compound; space group; method; formation energy from the elements [eV/atom]
Sr2Mg2Au; Immm; GGA-PBEsol; -0.27